HgNaSb (Pnma, orthorhombic) by r²SCAN+rVV10 → density ρ 6.43 g/cm³, cohesive energy E_c 1.81 eV per atom
TcMgLiSi (P4/nmm, tetragonal) by r²SCAN → density ρ 4.54 g/cm³, cohesive energy E_c 3.76 eV per atom, total DOS at the Fermi energy 0.356 per eV per atom
Ba2YCu3O7 (Pmmm) by r²SCAN → density ρ 6.43 g/cm³, energy relative to the most stable decomposition products 9 meV per atom, cohesive energy E_c 5.12 eV per atom, total DOS at the Fermi energy 0.19 per eV per atom; vs measured: density = 6370 kg/m³ (polycrystal, 298 K)
PdY2Te6 (C2/m, monoclinic) by r²SCAN+rVV10 → density ρ 6.00 g/cm³, energy relative to the most stable decomposition products 171 meV per atom, cohesive energy E_c 4.02 eV per atom, total DOS at the Fermi energy 0.24 per eV per atom
ZnCl2 (I4/mcm) by rev-vdW-DF2 → density ρ 2.74 g/cm³, energy relative to the most stable decomposition products 50 meV per atom; vs measured: ZnCl2 (phase not stated): density = 2.907 g/cm³ (298 K)
PuB6 (Pm-3m, cubic) by r²SCAN → density ρ 7.37 g/cm³, energy relative to the most stable decomposition products -69 meV per atom, cohesive energy E_c 6.28 eV per atom, total DOS at the Fermi energy 0.36 per eV per atom; vs measured: density = 7.249 g/cm³ (cubic)
FeCu2P2 (C2/m) by r²SCAN → density ρ 5.91 g/cm³, energy relative to the most stable decomposition products 246 meV per atom, cohesive energy E_c 3.86 eV per atom, total DOS at the Fermi energy 0.38 per eV per atom
CaSn2N2 (P-3m1) by optB86b-vdW → density ρ 5.74 g/cm³, energy relative to the most stable decomposition products -20 meV per atom
Tl3AsO4 (P6_3, hexagonal) by r²SCAN+rVV10 → density ρ 7.93 g/cm³, energy relative to the most stable decomposition products -79 meV per atom, cohesive energy E_c 3.89 eV per atom
YP12I3 (P-1) by r²SCAN+rVV10 → density ρ 3.53 g/cm³, energy relative to the most stable decomposition products 33 meV per atom, cohesive energy E_c 3.58 eV per atom
CdLuCsTe3 (Cmcm, orthorhombic) by r²SCAN+rVV10 → density ρ 6.13 g/cm³, energy relative to the most stable decomposition products -14 meV per atom, cohesive energy E_c 3.59 eV per atom; vs measured: density = 6.106 g/cm³ (orthorhombic, calculated from X-ray cell)
CaLaTl2 (Fm-3m) by GGA-PBE → density ρ 7.90 g/cm³, energy relative to the most stable decomposition products -6 meV per atom, cohesive energy E_c 2.98 eV per atom, total DOS at the Fermi energy 0.90 per eV per atom
LaNaGe2O6 (Pmn2_1, orthorhombic) by r²SCAN → density ρ 6.29 g/cm³, cohesive energy E_c 5.30 eV per atom
PtSrP (P6_3/mmc, hexagonal) by r²SCAN → density ρ 7.89 g/cm³, energy relative to the most stable decomposition products 18 meV per atom, cohesive energy E_c 4.86 eV per atom, total DOS at the Fermi energy 0.50 per eV per atom
KAsH2 (P2_1/m, monoclinic) by r²SCAN → density ρ 2.24 g/cm³, energy relative to the most stable decomposition products -1 meV per atom
CrLiS2 (R3m, rhombohedral) by r²SCAN → density ρ 3.13 g/cm³, energy relative to the most stable decomposition products 48 meV per atom, cohesive energy E_c 3.99 eV per atom; vs measured: CrLiS2 (ordered NiAs type, P-3m1): density = 3.26 g/cm³ (X-ray density, X-ray diffraction)
ThAsSe (I4/mmm, tetragonal) by r²SCAN+rVV10 → density ρ 8.87 g/cm³, energy relative to the most stable decomposition products 6 meV per atom, cohesive energy E_c 5.70 eV per atom, total DOS at the Fermi energy 0.28 per eV per atom
AlCuO2 (Fd-3m, cubic) by r²SCAN → density ρ 5.61 g/cm³, energy relative to the most stable decomposition products 402 meV per atom, cohesive energy E_c 5.18 eV per atom; vs measured: AlCuO2 (rhombohedral, R-3m): density = 5.104 g/cm³ (X-ray)
SnNaTeI (Pmm2, orthorhombic) by r²SCAN+rVV10 → density ρ 5.04 g/cm³, cohesive energy E_c 2.99 eV per atom
Hg9Se (R-3m, rhombohedral) by r²SCAN+rVV10 → density ρ 12.30 g/cm³, cohesive energy E_c 0.96 eV per atom, total DOS at the Fermi energy 0.30 per eV per atom
olivine Mg2GeO4 by r²SCAN+rVV10 → density ρ 4.08 g/cm³, energy relative to the most stable decomposition products 26 meV per atom, cohesive energy E_c 5.33 eV per atom; vs measured: density = 4.029 g/cm³ (olivine, single crystal, 298 K)
ThLaN2Br (P3m1, trigonal) by r²SCAN+rVV10 → density ρ 7.32 g/cm³, energy relative to the most stable decomposition products -50 meV per atom, cohesive energy E_c 6.40 eV per atom
TaAgO3 (Pmmm, orthorhombic) by r²SCAN → density ρ 6.98 g/cm³, cohesive energy E_c 6.00 eV per atom; vs measured: TaAgO3 (perovskite type): density = 9.244 g/cm³ (X-ray cell volume)
Zr2Nb3Se (P4/nmm) by r²SCAN → density ρ 7.35 g/cm³, energy relative to the most stable decomposition products 96 meV per atom, cohesive energy E_c 5.97 eV per atom, total DOS at the Fermi energy 1.06 per eV per atom